[DFT-r2SCAN] amorphous In-Ga-Zn-O (In:Ga:Zn = 10:1:1), O vacancy (charge +1) (remark: not checked against measurements; a learned potential made the glass; such forms are almost never the stable ones; some sites may ionize in a larger cell; some sites ionize in HSE06): standard deviation σ of the entire electron paramagnetic resonance spectrum due to indium, gallium and hydrogen hyperfine splittings, mean of 9 sites = 215.5 mT, SD of the complete ESR hyperfine pattern from In, Ga and H (minimum of 9 sites) = 46.4 mT, highest root-mean-square width of the overall ESR hyperfine envelope from In, Ga and H nuclei among 9 sites = 464.0 mT, standard deviation (1σ) across 9 sites of the overall rms ESR linewidth from In, Ga and H hyperfine coupling = 141.9 mT
[rev-vdW-DF2//r2SCAN+rVV10] O3(ads) on Si0.5Ge0.5(100)-(2×1)-Cl, with two Cl per dimer, one on each atom, coverage 0.82 per nm², intact (remark: not checked against measurements; one random arrangement of the alloy; at best metastable, as a reacted form is lower in r2SCAN+rVV10; a bond of the surface opens): adsorption energy E_ads (negative = exothermic) = -1.28 eV
[ωB97M-V//ωB97X-D3(BJ)] gas-phase dissociation Co(NH2)(chd) → Co(chd) + NH2, chd: 1,3-cyclohexadiene (remark: not checked against measurements; a ground state's spin is unsure): energy required to break the bond at T = 0 K = 3.61 eV
[ωB97M-V//ωB97X-D3(BJ)] the gas-phase dissociative ionization e⁻ + GaMe2(Me-amd) → GaMe2⁺ + Me-amd + 2 e⁻, Me-amd: N,N'-dimethylacetamidinato (remark: not checked against measurements): thermochemical reaction threshold ΔE(0 K) = 10.03 eV